Simulation summary

crystal, space group, system, theory, remark, result
cubic C (carbon), Fd3̄m, "La at a substitutional site (La_{C}), charge 0, 1 unpaired e⁻, defect conc. 1E20/cm³", r2SCAN + T-matrix and Boltzmann transport, "this method missed its lab check; leaves out scattering by the defect's spin or reorientation; rough, as its electronic state depends on the k-points; the force constants are rough", mean defect-induced phonon scattering rate at 4 THz 200 ns⁻¹; mean defect-induced phonon scattering rate at 6 THz 510 ns⁻¹; mean defect-induced phonon scattering rate at 8 THz 71 ns⁻¹; mean defect-induced phonon scattering rate at 12 THz 83 ns⁻¹; mean defect-induced phonon scattering rate at 16 THz 160 ns⁻¹; mean defect-induced phonon scattering rate at 24 THz 170 ns⁻¹
diamond cubic Si, Fd-3m, "interstitial Al, charge +2, 1 unpaired electron, no free-carrier scattering, 1e20 defects/cm³", PBEsol (partly with r2SCAN force constants) + T-matrix and Boltzmann transport, the same calculation in r2SCAN missed its lab check on dopants that give free carriers; leaves out scattering by the defect's spin or reorientation, mean defect-induced phonon scattering rate at 1 THz 0.047 ns⁻¹; mean defect-induced phonon scattering rate at 1.5 THz 0.31 ns⁻¹; mean defect-induced phonon scattering rate at 2 THz 1.4 ns⁻¹; mean defect-induced phonon scattering rate at 3 THz 61 ns⁻¹; mean defect-induced phonon scattering rate at 4 THz 51 ns⁻¹; mean defect-induced phonon scattering rate at 6 THz 70 ns⁻¹
ZnTe, F-43m, "C on Zn's site, neutral, 1e20 defects/cm³", r2SCAN + T-matrix and Boltzmann transport, this method missed its lab check, mean defect-induced phonon scattering rate at 0.5 THz 0.34 ns⁻¹; mean defect-induced phonon scattering rate at 1 THz 12 ns⁻¹; mean defect-induced phonon scattering rate at 1.5 THz 44 ns⁻¹; mean defect-induced phonon scattering rate at 2 THz 45 ns⁻¹
zincblende GeSi, -, "Ge-site Rh (Rh_{Ge}), ordered model, charge q = 0, spin moment 1 μ_B per defect, n_def = 1×10²⁰ cm⁻³", HSE06 (partly with r2SCAN force constants) + T-matrix and Boltzmann transport, "the same calculation in r2SCAN missed its lab check; leaves out scattering by the defect's spin or reorientation; rough, as its electronic state depends on the k-points; the real, disordered material conducts heat much less well", mean defect-induced phonon scattering rate at 0.5 THz 0.88 ns⁻¹; mean defect-induced phonon scattering rate at 1 THz 97 ns⁻¹; mean defect-induced phonon scattering rate at 1.5 THz 140 ns⁻¹; mean defect-induced phonon scattering rate at 2 THz 41 ns⁻¹; mean defect-induced phonon scattering rate at 3 THz 75 ns⁻¹; mean defect-induced phonon scattering rate at 4 THz 70 ns⁻¹
rhombohedral ZnInGaO₄ (indium gallium zinc oxide), R3m, "Al interstitial (Alᵢ), modeled as ordered, q = +3 defects at 1E20/cm³, no phonon scattering by electrons or holes", PBEsol (partly with r2SCAN force constants) + T-matrix and Boltzmann transport, "the same calculation in r2SCAN missed its lab check on dopants that give free carriers; the defect's scattering is probably a little low; the real, disordered material conducts heat much less well", mean defect-induced phonon scattering rate at 0.5 THz 0.14 ns⁻¹; mean defect-induced phonon scattering rate at 1 THz 2.9 ns⁻¹; mean defect-induced phonon scattering rate at 1.5 THz 75 ns⁻¹; mean defect-induced phonon scattering rate at 2 THz 120 ns⁻¹; mean defect-induced phonon scattering rate at 3 THz 130 ns⁻¹; mean defect-induced phonon scattering rate at 4 THz 130 ns⁻¹
zincblende aluminum arsenide, F4̄3m, "F interstitial (Fᵢ), charge -1, defect conc. 1E20 cm-3, w/o free-carrier scattering", PBEsol (partly with r2SCAN force constants) + T-matrix and Boltzmann transport, the same calculation in r2SCAN missed its lab check on dopants that give free carriers; the defect's scattering is probably a little low, mean defect-induced phonon scattering rate at 0.5 THz 0.027 ns⁻¹; mean defect-induced phonon scattering rate at 1 THz 0.52 ns⁻¹; mean defect-induced phonon scattering rate at 1.5 THz 6.5 ns⁻¹; mean defect-induced phonon scattering rate at 2 THz 32 ns⁻¹; mean defect-induced phonon scattering rate at 3 THz 64 ns⁻¹; mean defect-induced phonon scattering rate at 4 THz 54 ns⁻¹
bixbyite indium(III) oxide, Ia3̄, "P interstitial (Pᵢ), charge +5, defect conc. 1E20 cm-3, w/o free-carrier scattering", r2SCAN + T-matrix and Boltzmann transport, "this method missed its lab check on dopants that give free carriers; the defect's scattering is probably a little low; rough, as an atom is too loosely held to be harmonic", mean defect-induced phonon scattering rate at 0.5 THz 2.0 ns⁻¹; mean defect-induced phonon scattering rate at 1 THz 90 ns⁻¹; mean defect-induced phonon scattering rate at 1.5 THz 230 ns⁻¹; mean defect-induced phonon scattering rate at 2 THz 230 ns⁻¹; mean defect-induced phonon scattering rate at 3 THz 240 ns⁻¹; mean defect-induced phonon scattering rate at 4 THz 220 ns⁻¹
3C-silicon carbide, -, "Si-site Mn (Mn_{Si}), defect conc. 1E20/cm³, zero charge, 3 unpaired e⁻", HSE06 (partly with r2SCAN force constants) + T-matrix and Boltzmann transport, "the same calculation in r2SCAN missed its lab check; leaves out scattering by the defect's spin or reorientation; rough, as its electronic state depends on the k-points; rough, as a distortion around the defect is nearly unstable", mean defect-induced phonon scattering rate at 2 THz 2900 ns⁻¹; mean defect-induced phonon scattering rate at 3 THz 360 ns⁻¹; mean defect-induced phonon scattering rate at 4 THz 210 ns⁻¹; mean defect-induced phonon scattering rate at 6 THz 310 ns⁻¹; mean defect-induced phonon scattering rate at 8 THz 180 ns⁻¹; mean defect-induced phonon scattering rate at 12 THz 91 ns⁻¹
zinc-blende BP, F-43m, "Cr on B's site, charge -1, no free-carrier scattering, 1e20 defects/cm³", PBEsol (partly with r2SCAN force constants) + T-matrix and Boltzmann transport, "the same calculation in r2SCAN missed its lab check on dopants that give free carriers; from a small supercell, whose images affect the defect strongly", mean defect-induced phonon scattering rate at 1.5 THz 0.17 ns⁻¹; mean defect-induced phonon scattering rate at 2 THz 0.60 ns⁻¹; mean defect-induced phonon scattering rate at 3 THz 4.4 ns⁻¹; mean defect-induced phonon scattering rate at 4 THz 41 ns⁻¹; mean defect-induced phonon scattering rate at 6 THz 140 ns⁻¹; mean defect-induced phonon scattering rate at 8 THz 150 ns⁻¹
zinc oxide (ZnO), -, "K-for-Zn substitution, 1×10²⁰ cm⁻³ of defects in the -1 charge state, neglecting phonon-carrier scattering", HSE06 (partly with r2SCAN force constants) + T-matrix and Boltzmann transport, the same calculation in r2SCAN missed its lab check on dopants that give free carriers; the defect's scattering is probably a little low, mean defect-induced phonon scattering rate at 1.5 THz 7.0 ns⁻¹; mean defect-induced phonon scattering rate at 2 THz 73 ns⁻¹; mean defect-induced phonon scattering rate at 3 THz 57 ns⁻¹; mean defect-induced phonon scattering rate at 4 THz 42 ns⁻¹